First-principles data

Task: estimate the LC-ωPBE-D3(BJ)/SMD//B3LYP-D4 result for H3PO4-mediated aqueous Si-O bond scission in Si(CH2CH2CF3)(CH3)2-OSiH3, modelling a silylated oxide or a low-k film (with 3 extra water molecules treated explicitly, 1 mol L⁻¹ etchant, direct pathway involving no adduct) (remark: this method missed its lab check).
Answer: activation free energy at 25 °C (largest rise from the reactants or any earlier minimum) 104.4 kJ mol⁻¹ and lg(k/s⁻¹) per bond from Eyring theory at 25 °C and c(etchant) = 1 mol/L -5.5

Q: What does HSE06 on r2SCAN geometries give for a Ga atom (bonded to 4 O; 3.21 Å from the defect) at an O vacancy holding two H (charge +2; as one H on metal and a hydroxyl; the missing O was bonded to 1 Ga and 2 Zn; nearest metals Ga at 1.9 Å, Zn at 2.0 Å, Zn at 2.5 Å, Ga at 3.3 Å and Zn at 3.4 Å) in amorphous In-Ga-Zn oxide (In:Ga:Zn = 1:1:2) (remark: such values missed their lab check; a learned potential made the glass)?
A: The ⁷¹Ga C_Q is -5.4 MHz.

Q: What does DD-RSH-CAM give for Ti_i in zinc-blende ZnS (remark: a lower state may be missing; less sure for a partly filled d or f shell; a charge may not be stable; this method missed its lab check)?
A: The (+4/+3) transition level above the valence band is 0.13 eV and the (+4/+3) transition level below the conduction band is 3.97 eV.

Q: What does r²SCAN give for an In atom (bonded to 5 O; 3.31 Å from the defect) at an O vacancy with one H 2.6 Å away (charge -1; as H on metal; the missing O was bonded to 3 In and 1 Zn; the metals nearest to the vacant site are Ga at 1.7 Å, In at 1.7 Å, In at 2.5 Å, In at 2.9 Å and Zn at 3.2 Å) in amorphous mixed oxide of indium, gallium and zinc in the atomic proportions 4:1:1 (remark: such values missed their lab check, which had only other elements; a learned potential made the glass; metals trap two of the electrons, and in HSE06 such forms are almost never as stable as charge +1; the sign means little, as η is near 1)?
A: The nuclear quadrupole interaction constant C_Q(¹¹⁵In) is 67 MHz and the asymmetry parameter η of the electric field gradient tensor is 0.99.

Q: What does r2SCAN+rVV10 give for an antipolar Pbca ZrO2 (100) slab in vacuum (6 cation layers) (hkl for a 10.1 × 5.3 × 5.1 Å cell, ε_biax = -3%, bare) (remark: not checked against measurements; it may have no barrier to the lower form; only metastable; the k-mesh can miss a band edge)?
A: The higher of the two faces' vacuum levels minus the valence band edge energy is 7.66 eV, the lower of the two faces' vacuum levels minus the valence band edge energy is 7.63 eV, the higher-vacuum-level-side electron affinity is 3.78 eV and the electron affinity relative to the lower of the film's two vacuum levels is 3.75 eV.

Task: estimate the result of a collision-limit estimate on ωB97M(2)//PBE0-D3(BJ) for the gas-phase reaction Mo(CO)5(NCMe) → Mo(CO)4(NCMe) + CO (NCMe: acetonitrile) (remark: not checked against measurements).
Answer: log10 of the upper limit to the high-pressure-limit rate constant (s⁻¹) at 200 °C 1.3, log10 of the upper limit to the high-pressure-limit rate constant (s⁻¹) at 300 °C 4.2 and log10 of the upper limit to the high-pressure-limit rate constant (s⁻¹) at 400 °C 6.3

Task: estimate the r2SCAN ΔSCF result for the F_N–Be_Ga pair in hexagonal gallium mononitride (charge +1, atom: N with 1 Be at 1.70 Å and 3 Ga at 1.95 to 1.97 Å, 1.7 Å from the defect) (remark: such values missed their lab check).
Answer: N 1s binding energy shift with respect to the pristine bulk 0.11 eV, initial-state contribution to the N 1s core-level shift relative to the perfect crystal 0.01 eV and final-state contribution to the N 1s core-level shift relative to the perfect crystal 0.10 eV

Task: estimate the binary-encounter-Bethe (BEB) theory on G0W0 levels//ωB97X-D3(BJ) result for gaseous SnF(NH2)3 (name: triamidofluorotin) (remark: not checked against measurements).
Answer: total electron-impact ionization cross section at 12 eV 0.466 Å², total electron-impact ionization cross section at 15 eV 1.60 Å², total electron-impact ionization cross section at 20 eV 4.20 Å², total electron-impact ionization cross section at 30 eV 8.17 Å², total electron-impact ionization cross section at 50 eV 11.7 Å² and total electron-impact ionization cross section at 70 eV 12.7 Å²